## Ta3Nb2Al [No. 65]
r2SCAN results
imaginary part of the interband dielectric function at 0.5 eV: 97
imaginary part of the interband dielectric function at 0.75 eV: 61
imaginary part of the interband dielectric function at 1 eV: 45
imaginary part of the interband dielectric function at 1.25 eV: 32
imaginary part of the interband dielectric function at 1.5 eV: 28
imaginary part of the interband dielectric function at 2 eV: 31

## Mg2Pt4Cu3 [C2/m]
r2SCAN results
imaginary part of the interband dielectric function at 0.5 eV: 62
imaginary part of the interband dielectric function at 0.75 eV: 52
imaginary part of the interband dielectric function at 1 eV: 41
imaginary part of the interband dielectric function at 1.25 eV: 31
imaginary part of the interband dielectric function at 1.5 eV: 28
imaginary part of the interband dielectric function at 2 eV: 21

## Y3ScAl8 [No. 160]
r2SCAN results
imaginary part of the interband dielectric function at 0.5 eV: 50
imaginary part of the interband dielectric function at 0.75 eV: 29
imaginary part of the interband dielectric function at 1 eV: 24
imaginary part of the interband dielectric function at 1.25 eV: 27
imaginary part of the interband dielectric function at 1.5 eV: 30
imaginary part of the interband dielectric function at 2 eV: 37

## LaRuGe [No. 139]
r2SCAN results
imaginary part of the interband dielectric function at 0.5 eV: 22
imaginary part of the interband dielectric function at 0.75 eV: 17
imaginary part of the interband dielectric function at 1 eV: 14
imaginary part of the interband dielectric function at 1.25 eV: 22
imaginary part of the interband dielectric function at 1.5 eV: 22
imaginary part of the interband dielectric function at 2 eV: 23

## ErV2Al20 [No. 227]
r2SCAN results
imaginary part of the interband dielectric function at 3 eV: 21
imaginary part of the interband dielectric function at 5 eV: 7.6

## FeCoGaAl [No. 47]
r2SCAN results
imaginary part of the interband dielectric function at 3 eV: 12
imaginary part of the interband dielectric function at 5 eV: 9.2

## Mg3Au2Bi [No. 123]
r2SCAN results
imaginary part of the interband dielectric function at 0.5 eV: 96
imaginary part of the interband dielectric function at 0.75 eV: 45
imaginary part of the interband dielectric function at 1 eV: 26
imaginary part of the interband dielectric function at 1.25 eV: 35
imaginary part of the interband dielectric function at 1.5 eV: 29
imaginary part of the interband dielectric function at 2 eV: 13

## Rh7Ge [Fm-3m]
r2SCAN results
imaginary part of the interband dielectric function at 0.5 eV: 174
imaginary part of the interband dielectric function at 0.75 eV: 91
imaginary part of the interband dielectric function at 1 eV: 67
imaginary part of the interband dielectric function at 1.25 eV: 50
imaginary part of the interband dielectric function at 1.5 eV: 43
imaginary part of the interband dielectric function at 2 eV: 28

## Ba3CaPt [No. 221]
r2SCAN results
imaginary part of the interband dielectric function at 0.5 eV: 28
imaginary part of the interband dielectric function at 0.75 eV: 30
imaginary part of the interband dielectric function at 1 eV: 24
imaginary part of the interband dielectric function at 1.25 eV: 27
imaginary part of the interband dielectric function at 1.5 eV: 13
imaginary part of the interband dielectric function at 2 eV: 6.0

## Sr3MgIn2 [No. 65]
r2SCAN results
imaginary part of the interband dielectric function at 0.5 eV: 32
imaginary part of the interband dielectric function at 0.75 eV: 12
imaginary part of the interband dielectric function at 1 eV: 12
imaginary part of the interband dielectric function at 1.25 eV: 15
imaginary part of the interband dielectric function at 1.5 eV: 15
imaginary part of the interband dielectric function at 2 eV: 14

## MAX-phase niobium germanium carbide
r2SCAN results
imaginary part of the interband dielectric function at 3 eV: 17
imaginary part of the interband dielectric function at 5 eV: 11

## NdCu4Al8 [No. 139]
r2SCAN results
imaginary part of the interband dielectric function at 3 eV: 21
imaginary part of the interband dielectric function at 5 eV: 6.9

## ThAu2Al2 [No. 129]
r2SCAN results
imaginary part of the interband dielectric function at 3 eV: 9.3
imaginary part of the interband dielectric function at 5 eV: 11

## La3IrNSe [No. 11]
r²SCAN+rVV10 results
imaginary part of the interband dielectric function at 0.5 eV: 6.9
imaginary part of the interband dielectric function at 0.75 eV: 9.1
imaginary part of the interband dielectric function at 1 eV: 7.1
imaginary part of the interband dielectric function at 1.25 eV: 5.3
imaginary part of the interband dielectric function at 1.5 eV: 3.9
imaginary part of the interband dielectric function at 2 eV: 5.4

## ZrFe4Ni [No. 216]
r2SCAN results
imaginary part of the interband dielectric function at 3 eV: 13
imaginary part of the interband dielectric function at 5 eV: 9.8

## FeZn7 [No. 225]
r2SCAN results
imaginary part of the interband dielectric function at 3 eV: 21
imaginary part of the interband dielectric function at 5 eV: 4.9

## BaAu2InS4 [No. 23]
r²SCAN+rVV10 results
imaginary part of the interband dielectric function at 3 eV: 4.2
imaginary part of the interband dielectric function at 5 eV: 6.2

## BaAgSb2 [No. 129]
r²SCAN+rVV10 results
imaginary part of the interband dielectric function at 3 eV: 8.8
imaginary part of the interband dielectric function at 5 eV: 8.4

## Ca2Zn3GaGe4 [No. 115]
r2SCAN results
imaginary part of the interband dielectric function at 0.5 eV: 28
imaginary part of the interband dielectric function at 0.75 eV: 12
imaginary part of the interband dielectric function at 1 eV: 12
imaginary part of the interband dielectric function at 1.25 eV: 14
imaginary part of the interband dielectric function at 1.5 eV: 15
imaginary part of the interband dielectric function at 2 eV: 24

## Ti3Rh2Sn3 [No. 189]
r2SCAN results
imaginary part of the interband dielectric function at 3 eV: 20
imaginary part of the interband dielectric function at 5 eV: 8.6

## CsCl-type PdCu
r2SCAN results
imaginary part of the interband dielectric function at 0.5 eV: 23
imaginary part of the interband dielectric function at 0.75 eV: 28
imaginary part of the interband dielectric function at 1 eV: 22
imaginary part of the interband dielectric function at 1.25 eV: 18
imaginary part of the interband dielectric function at 1.5 eV: 24
imaginary part of the interband dielectric function at 2 eV: 19

## La3PdPt2 [No. 167]
r2SCAN results
imaginary part of the interband dielectric function at 3 eV: 8.0
imaginary part of the interband dielectric function at 5 eV: 9.7

## Ca3Au7Si2 [No. 10]
r2SCAN results
imaginary part of the interband dielectric function at 0.5 eV: 38
imaginary part of the interband dielectric function at 0.75 eV: 25
imaginary part of the interband dielectric function at 1 eV: 22
imaginary part of the interband dielectric function at 1.25 eV: 20
imaginary part of the interband dielectric function at 1.5 eV: 20
imaginary part of the interband dielectric function at 2 eV: 17

## Li3CuP3 [No. 12]
r2SCAN results
imaginary part of the interband dielectric function at 3 eV: 5.7
imaginary part of the interband dielectric function at 5 eV: 10

## Sc6GaSn2 [No. 189]
r2SCAN results
imaginary part of the interband dielectric function at 0.5 eV: 29
imaginary part of the interband dielectric function at 0.75 eV: 17
imaginary part of the interband dielectric function at 1 eV: 12
imaginary part of the interband dielectric function at 1.25 eV: 14
imaginary part of the interband dielectric function at 1.5 eV: 24
imaginary part of the interband dielectric function at 2 eV: 21

## YbRhIn [No. 62]
r2SCAN results
imaginary part of the interband dielectric function at 3 eV: 13
imaginary part of the interband dielectric function at 5 eV: 5.2

## Sc5RhAu4 [No. 123]
r2SCAN results
imaginary part of the interband dielectric function at 0.5 eV: 61
imaginary part of the interband dielectric function at 0.75 eV: 22
imaginary part of the interband dielectric function at 1 eV: 13
imaginary part of the interband dielectric function at 1.25 eV: 7.8
imaginary part of the interband dielectric function at 1.5 eV: 6.5
imaginary part of the interband dielectric function at 2 eV: 5.1

## MgAu8In2 [No. 71]
r2SCAN results
imaginary part of the interband dielectric function at 3 eV: 7.3
imaginary part of the interband dielectric function at 5 eV: 4.5

## Ni3AuC [No. 221]
r2SCAN results
imaginary part of the interband dielectric function at 0.5 eV: 72
imaginary part of the interband dielectric function at 0.75 eV: 73
imaginary part of the interband dielectric function at 1 eV: 45
imaginary part of the interband dielectric function at 1.25 eV: 32
imaginary part of the interband dielectric function at 1.5 eV: 18
imaginary part of the interband dielectric function at 2 eV: 20

## PtTe2Br [No. 12]
r²SCAN+rVV10 results
imaginary part of the interband dielectric function at 3 eV: 14
imaginary part of the interband dielectric function at 5 eV: 3.4

## Sr3Rh3Ga8 [No. 71]
r2SCAN results
imaginary part of the interband dielectric function at 3 eV: 13
imaginary part of the interband dielectric function at 5 eV: 7.2

## CaLa2Ag3 [No. 123]
r2SCAN results
imaginary part of the interband dielectric function at 0.5 eV: 54
imaginary part of the interband dielectric function at 0.75 eV: 41
imaginary part of the interband dielectric function at 1 eV: 28
imaginary part of the interband dielectric function at 1.25 eV: 19
imaginary part of the interband dielectric function at 1.5 eV: 12
imaginary part of the interband dielectric function at 2 eV: 9.8